First-principles data

[HSE06] Pd-Au-Cu compound PdAu₆Cu (P4/mmm, No. 123), neutral Cu-on-Pd antisite defect, 32-atom cell, chemical potentials of the pure elements (remark: doubtful: it includes the strain energy of another functional's geometry): defect formation energy = 0.3 eV
[MACE-MPA-0 (machine-learned potential)] Y-V-Pd compound Y₃VPd₁₂ (P4/mmm, No. 123), neutral Y vacancy (site 2 of 2), 32-atom cell, chemical potentials of the pure elements: defect formation energy = 4.8 eV